{"formula": "Rb3Pr2PmO6", "sg": "C2/m", "xc": "r2SCAN shifted to the HSE06 gap", "refractive index at 589 nm (perpendicular to the ab plane)": 1.83, "refractive index at 589 nm (along a)": 1.92, "refractive index at 589 nm (along b)": 1.92}
{"formula": "Cs2CuNbS4", "sg": "Fddd", "xc": "r2SCAN+rVV10 shifted to the HSE06 gap", "refractive index at 589 nm (along a)": 2.48, "refractive index at 589 nm (along b)": 2.25, "refractive index at 589 nm (along c)": 2.20}
{"formula": "Fe3O4", "sg": "Cmcm", "xc": "r2SCAN+U shifted to the HSE06 gap", "refractive index at 589 nm (along a)": 2.65, "refractive index at 589 nm (along b)": 1.92, "refractive index at 589 nm (along c)": 2.50, "lab value": "Fe3O4 (Fd-3m): refractive index = 2.42 (at 589 nm, 298 K); Fe3O4 (magnetite, Fd-3m): refractive index = 2.42 (visible)"}
{"formula": "SrSnSe2", "sg": "Pmc21", "xc": "r2SCAN+rVV10 shifted to the HSE06 gap", "refractive index at 589 nm (along a)": 4.49, "refractive index at 589 nm (along b)": 3.84, "refractive index at 589 nm (along c)": 3.27}
{"formula": "W2AlMnO8", "sg": "Pc", "xc": "r2SCAN+U shifted to the HSE06 gap", "refractive index at 589 nm (along b)": 2.46, "refractive index at 589 nm (at 51° from a)": 2.53, "refractive index at 589 nm (at 23° from c)": 2.70}
{"formula": "SnNi2BiO6", "sg": "R3", "xc": "r2SCAN+U shifted to the HSE06 gap", "refractive index at 589 nm (across c)": 2.83, "refractive index at 589 nm (along c)": 2.11}
{"formula": "YbCs2F5", "sg": "C2/m", "xc": "r2SCAN shifted to the HSE06 gap", "refractive index at 589 nm (at 58° from c)": 1.42, "refractive index at 589 nm (along b)": 1.43, "refractive index at 589 nm (at 28° from a)": 1.43}
{"formula": "C13H11NOS", "sg": "P21", "xc": "r2SCAN+rVV10 shifted to the HSE06 gap", "refractive index at 589 nm (at 41° from c)": 1.78, "refractive index at 589 nm (along b)": 1.90, "refractive index at 589 nm (at 35° from a)": 1.95}
{"formula": "Tl3Al2(PO4)3", "sg": "Pnma", "xc": "r2SCAN shifted to the HSE06 gap", "refractive index at 589 nm (along a)": 1.89, "refractive index at 589 nm (along b)": 1.83, "refractive index at 589 nm (along c)": 1.87}
{"formula": "ZrSnSe4", "sg": "Imm2", "xc": "r2SCAN+rVV10 shifted to the HSE06 gap", "refractive index at 589 nm (along a)": 3.44, "refractive index at 589 nm (along b)": 4.16, "refractive index at 589 nm (along c)": 3.10}
{"formula": "COSCl2", "sg": "P21/c", "xc": "r2SCAN+rVV10 shifted to the HSE06 gap", "refractive index at 589 nm (at 26° from c)": 1.57, "refractive index at 589 nm (along b)": 1.92, "refractive index at 589 nm (at 33° from a)": 2.09}
{"formula": "NaBi3O4At2", "sg": "Amm2", "xc": "r2SCAN shifted to the HSE06 gap", "refractive index at 589 nm (along a)": 2.89, "refractive index at 589 nm (along b)": 2.90, "refractive index at 589 nm (along c)": 2.59}
{"formula": "C6H15NO4", "sg": "C2", "xc": "r2SCAN+rVV10 shifted to the HSE06 gap", "refractive index at 589 nm (at 28° from c)": 1.53, "refractive index at 589 nm (at 35° from a)": 1.57, "refractive index at 589 nm (along b)": 1.58}
{"formula": "RhCoF6", "sg": "C2", "xc": "r2SCAN+U shifted to the HSE06 gap", "refractive index at 589 nm (at 24° from c)": 0.77, "refractive index at 589 nm (along b)": 0.45, "refractive index at 589 nm (at 24° from a)": 1.46}
{"formula": "DySm2Li3Se6", "sg": "C2/m", "xc": "r2SCAN shifted to the HSE06 gap", "refractive index at 589 nm (perpendicular to the ab plane)": 2.57, "refractive index at 589 nm (along a)": 2.72, "refractive index at 589 nm (along b)": 2.72}
{"formula": "La2GeTe", "sg": "R3m", "xc": "r2SCAN shifted to the HSE06 gap + spin-orbit coupling", "refractive index at 589 nm (across c)": 3.65, "refractive index at 589 nm (along c)": 3.36}